Simulation summary

BaAl4O7 (space group C2/c)
functional: r²SCAN
n(Ba 5p) per atom summed over filled states: 5.9
occupied Ba 5p band center relative to the valence band maximum: -10.58 eV
n(Al 3p) per atom summed over filled states: 0.7
occupied Al 3p band center relative to the valence band maximum: -3.70 eV
n(O 2p) per atom summed over filled states: 5.3
occupied O 2p band center relative to the valence band maximum: -2.71 eV

Rh4Si3Sb (space group Pm, #6)
functional: r²SCAN
remark: metallic, and in good metals electrons carry most of the heat
B/G: 2.14
longitudinal sound velocity: 5.90 km s⁻¹
transverse wave speed c_T: 3.16 km s⁻¹
average sound speed v_avg: 3.53 km s⁻¹
Debye temperature θ_D: 425 K
minimum phonon thermal conductivity: 1.1 W/m-K

SrNi2P2 (space group P4/nmm, #129)
functional: r²SCAN
ε_1 at 633 nm: -4.3
imaginary part of the relative permittivity at 633 nm: 9.4

Na3BaEu2BiSb2 (space group Amm2, #38)
functional: r2SCAN+rVV10
magnetic moment per atom: 0.00 μB/atom

Sr2FeSnO6 (space group P4/mmm, #123)
functional: r2SCAN+U
reflectance at 450 nm: 17 %
reflectance at 550 nm: 13 %
reflectance at 633 nm: 12 %
reflectance at 650 nm: 12 %

Ru9Al3B8 (space group P-62m, #189)
functional: r²SCAN
N(E_F): 0.30 per eV per atom

Y3CuS2 (space group Immm, #71)
functional: r²SCAN
S quadrupolar coupling magnitude: 0.262 MHz
highest S NQR frequency: 0.133 MHz

AgNb3O8 (space group Cm)
functional: r²SCAN
Nb–O nearest-neighbor distance: 1.75 Å
Ag–O nearest-neighbor distance: 2.14 Å

La8GaSb5 (space group I-4)
functional: r2SCAN+rVV10
avg. Bader charge (La): 1.31 e
avg. Bader charge (Ga): -1.81 e
avg. Bader charge (Sb): -1.74 e

Mg4Zn3Ga4 (space group P2/m)
functional: r²SCAN
hyperbolic window width: 0.00 eV
average imaginary part of the interband relative permittivity (800–2500 nm): 43

Mg4Ag2Zn3 (space group P-3m1, #164)
functional: r²SCAN
absorption cross section per particle volume (C_abs/V) for a small sphere immersed in water, 400 to 700 nm: 6.8 μm²/μm³
absorption cross section per particle volume (C_abs/V) for a small sphere immersed in water, 700 to 1350 nm: 2.6 μm²/μm³

NbV5(PO4)6 (space group P1)
functional: r2SCAN+U
DOS effective mass m_d* of the conduction band: 19 mₑ
electron effective density of states (Nc) at room temperature: 2e+21 per cm³
energy distance to the next-lowest conduction band with the same spin orientation: 0.01 eV
exchange splitting between the conduction band minima of the two spin channels: 0.03 eV
hole density-of-states effective mass: 17 mₑ
effective density of states at the valence band edge at room temperature: 1.8e+21 per cm³